First-principles data

Within r2SCAN + harmonic transition-state theory, H hopping between interstitial positions in W (Im3̄m, No. 229) (over-barrier hopping only) (remark: this method missed its lab check on activation energies) is found to have a diffusion isotope effect D_D/D_H (T = 100 °C) of 0.67, a diffusion isotope effect D_D/D_H (T = 400 °C) of 0.72 and a diffusion isotope effect D_D/D_H (T = 800 °C) of 0.72.
Within r2SCAN + harmonic transition-state theory, H hopping between interstitial positions in TiSi₂ (Fddd, No. 70) (quantum tunneling not included, unspecified crystallographic direction) (remark: not checked against measurements) is found to have a diffusion isotope effect D_D/D_H (T = 100 °C) of 0.75, a diffusion isotope effect D_D/D_H (T = 400 °C) of 0.73 and a diffusion isotope effect D_D/D_H (T = 800 °C) of 0.71.
Within r2SCAN + harmonic transition-state theory, H hopping between interstitial positions in AlSc (Pm3̄m, No. 221) (over-barrier hopping only) (remark: not checked against measurements) is found to have a diffusion isotope effect D_D/D_H (T = 100 °C) of 1.09, a diffusion isotope effect D_D/D_H (T = 400 °C) of 0.86 and a diffusion isotope effect D_D/D_H (T = 800 °C) of 0.77.
H hopping between interstitial positions in MoN (Pnma, No. 62) (quantum tunneling not included, unspecified crystallographic direction) was studied in r2SCAN + harmonic transition-state theory (remark: not checked against measurements; most of the impurity would be trapped at vacancies, so a measured diffusivity would be lower), where its diffusion isotope effect D_D/D_H (T = 100 °C) equals 1.02, its diffusion isotope effect D_D/D_H (T = 400 °C) equals 0.87 and its diffusion isotope effect D_D/D_H (T = 800 °C) equals 0.78.